DFT results

a-InGaZnO (In:Ga:Zn = 10:1:1), O atom (neighbours Ga at 1.80 Å (which has 3 O), In at 2.11 Å (5 O), In at 2.11 Å (5 O); 3.14 Å from the defect) at an O vacancy (charge +1; the missing O was bonded to 3 In and 1 Ga; nearest metals Ga at 1.9 Å, In at 2.3 Å, In at 2.5 Å, In at 2.8 Å and In at 3.5 Å)
functional: r²SCAN
remark: a learned potential made the glass; this form is never the stable one in HSE06
Ns↑ − Ns↓ in the atom's PAW sphere: 0.005 electrons
p contribution to the atom's net spin in its projector augmented-wave (PAW) sphere: 0.035 electrons

amorphous InGaZnO4 of low density (5.24 g/cm³), O atom (neighbours Ga at 1.82 Å (which has 4 O), In at 2.10 Å (4 O), In at 2.12 Å (5 O); 3.36 Å from the defect) at an O vacancy holding one H (charge 0; as H on metal; the missing O was bonded to 1 In and 2 Zn; nearest metals Zn at 1.8 Å, In at 1.9 Å, Zn at 2.1 Å, Zn at 2.5 Å and Zn at 3.2 Å)
functional: r²SCAN
remark: a learned potential made the glass; this form is never the stable one in HSE06
Ns↑ − Ns↓ in the atom's PAW sphere: 0.006 electrons
p contribution to the atom's net spin in its projector augmented-wave (PAW) sphere: 0.056 electrons

Ga2O3 in the amorphous state, O atom (neighbours Ga at 1.90 Å (which has 5 O), Ga at 1.91 Å (5 O), Ga at 1.92 Å (4 O), Ga at 2.35 Å (6 O); 2.89 Å from the defect) at an O vacancy (charge +1; the missing O was bonded to 3 Ga; nearest metals Ga at 1.7 Å, Ga at 1.9 Å, Ga at 2.0 Å, Ga at 3.1 Å and Ga at 3.4 Å)
functional: r²SCAN
remark: a learned potential made the glass; this form is never the stable one in HSE06
Ns↑ − Ns↓ in the atom's PAW sphere: 0.005 electrons
p contribution to the atom's net spin in its projector augmented-wave (PAW) sphere: 0.048 electrons

amorphous Ga-Zn oxide (Ga:Zn = 1:5), Ga atom (neighbours O at 1.82, 1.83 and 1.91 Å; nearest metal Zn at 2.52 Å; 4.7 Å from the defect) with the most spin in its sphere at an O vacancy holding one H (charge 0; as H on metal; the missing O was bonded to 1 Ga and 3 Zn; nearest metals Ga at 1.7 Å, Zn at 2.2 Å, Zn at 2.3 Å, Zn at 2.7 Å and Zn at 3.3 Å)
functional: LAK on r2SCAN geometries
remark: a learned potential made the glass; it may ionize in a larger cell; this form is never the stable one in HSE06
Ns↑ − Ns↓ in the atom's PAW sphere: 0.094 electrons
p contribution to the atom's net spin in its projector augmented-wave (PAW) sphere: 0.109 electrons
d-projected spin population within the atomic PAW sphere: 0.010 electrons

indium gallium oxide (amorphous, 1 In per 5 Ga), Ga atom (neighbours O at 1.84, 1.88, 1.89, 2.00 and 2.24 Å; nearest metal Ga at 2.92 Å; 2.05 Å from the defect) at an O vacancy (charge +1; the missing O was bonded to 2 In and 2 Ga; nearest metals Ga at 2.1 Å, In at 2.2 Å, In at 2.2 Å, Ga at 2.6 Å and Ga at 3.1 Å)
functional: r²SCAN
remark: a learned potential made the glass; this form is never the stable one in HSE06
Ns↑ − Ns↓ in the atom's PAW sphere: 0.005 electrons
p contribution to the atom's net spin in its projector augmented-wave (PAW) sphere: 0.005 electrons
d-projected spin population within the atomic PAW sphere: 0.007 electrons

amorphous In-Ga-Zn oxide (In:Ga:Zn = 1:1:2), In atom (neighbours O at 2.07, 2.13, 2.14, 2.18 and 2.21 Å; nearest metal In at 3.05 Å; 4.52 Å from the defect) at an O vacancy (charge +1; the missing O was bonded to 2 In and 2 Zn; nearest metals Zn at 2.0 Å, In at 2.1 Å, In at 2.3 Å, Zn at 2.4 Å and In at 3.2 Å)
functional: r²SCAN
remark: a learned potential made the glass; this form is never the stable one in HSE06
Ns↑ − Ns↓ in the atom's PAW sphere: 0.004 electrons
p contribution to the atom's net spin in its projector augmented-wave (PAW) sphere: 0.001 electrons
d-projected spin population within the atomic PAW sphere: 0.000 electrons

amorphous In-Ga oxide (In:Ga = 1:1), In atom (neighbours O at 2.05, 2.14, 2.39 and 2.49 Å; nearest metal Ga at 3.24 Å; 2.65 Å from the defect) with the most spin in its sphere at an O vacancy holding one H (charge 0; as H on metal; the missing O was bonded to 2 In and 1 Ga; nearest metals Ga at 1.8 Å, In at 2.3 Å, In at 2.6 Å, In at 3.7 Å and In at 3.7 Å)
functional: r²SCAN
remark: a learned potential made the glass; it may ionize in a larger cell; this form is never the stable one in HSE06
Ns↑ − Ns↓ in the atom's PAW sphere: 0.225 electrons
p contribution to the atom's net spin in its projector augmented-wave (PAW) sphere: 0.062 electrons
d-projected spin population within the atomic PAW sphere: -0.002 electrons

a-InGaZnO (In:Ga:Zn = 3:2:1), Ga atom (neighbours O at 1.83 and 1.83 Å; H at 1.76 Å; nearest metal Zn at 2.81 Å; 1.76 Å from the defect) with the most spin in its sphere at an O vacancy holding one H (charge 0; as H on metal; the missing O was bonded to 2 In and 1 Ga; nearest metals Ga at 1.9 Å, In at 2.0 Å, In at 2.3 Å, Ga at 3.3 Å and Zn at 3.4 Å)
functional: HSE06 on r2SCAN geometries
remark: a learned potential made the glass; it may ionize in a larger cell; this form is never the stable one in HSE06
Ns↑ − Ns↓ in the atom's PAW sphere: 0.161 electrons
p contribution to the atom's net spin in its projector augmented-wave (PAW) sphere: 0.121 electrons
d-projected spin population within the atomic PAW sphere: 0.006 electrons

amorphous In-Ga-Zn oxide (In:Ga:Zn = 1:3:2), O atom (neighbours Ga at 1.90 Å (which has 3 O), Ga at 1.92 Å (5 O), Zn at 2.04 Å (4 O); 3.08 Å from the defect) at an O vacancy holding one H (charge 0; as H on metal; the missing O was bonded to 2 Ga and 1 Zn; nearest metals Ga at 1.6 Å, Ga at 1.9 Å, Zn at 2.2 Å, Ga at 3.2 Å and Ga at 3.3 Å)
functional: HSE06 on r2SCAN geometries
remark: a learned potential made the glass; this form is never the stable one in HSE06
Ns↑ − Ns↓ in the atom's PAW sphere: 0.006 electrons
p contribution to the atom's net spin in its projector augmented-wave (PAW) sphere: 0.082 electrons

gallium zinc oxide (amorphous, 5 Ga per 1 Zn), O atom (neighbours Ga at 1.81 Å (which has 3 O), Ga at 1.86 Å (4 O), Zn at 2.03 Å (3 O); 2.88 Å from the defect) at an O vacancy (charge +1; the missing O was bonded to 3 Ga; nearest metals Ga at 1.6 Å, Ga at 1.7 Å, Ga at 2.6 Å, Ga at 3.3 Å and Ga at 3.4 Å)
functional: r²SCAN
remark: a learned potential made the glass; the structure isn't a minimum in HSE06; this form is never the stable one in HSE06
Ns↑ − Ns↓ in the atom's PAW sphere: 0.004 electrons
p contribution to the atom's net spin in its projector augmented-wave (PAW) sphere: 0.107 electrons

indium zinc oxide (amorphous, 2 In per 1 Zn), In atom (neighbours O at 2.13, 2.13, 2.17, 2.21, 2.23 and 2.45 Å; nearest metal In at 3.13 Å; 2.57 Å from the defect) at interstitial H (charge 0; as H on metal; nearest metals Zn at 1.8 Å, Zn at 1.9 Å, Zn at 2.4 Å, In at 2.6 Å and In at 2.9 Å)
functional: HSE06 on r2SCAN geometries
remark: a learned potential made the glass; the structure isn't a minimum in HSE06; this form is never the stable one in HSE06
Ns↑ − Ns↓ in the atom's PAW sphere: -0.002 electrons
p contribution to the atom's net spin in its projector augmented-wave (PAW) sphere: -0.001 electrons
d-projected spin population within the atomic PAW sphere: 0.001 electrons

gallium zinc oxide (amorphous, 1 Ga per 1 Zn), H atom (neighbours Ga at 1.62 Å (which has 3 O), Zn at 1.93 Å (3 O); nearest O at 2.77 and 2.92 Å) at an O vacancy holding one H (charge 0; as H on metal; the missing O was bonded to 2 Ga and 1 Zn; nearest metals Zn at 1.8 Å, Ga at 1.9 Å, Ga at 2.1 Å, Zn at 3.4 Å and Ga at 3.5 Å)
functional: r²SCAN
remark: a learned potential made the glass; this form is never the stable one in HSE06
Ns↑ − Ns↓ in the atom's PAW sphere: 0.017 electrons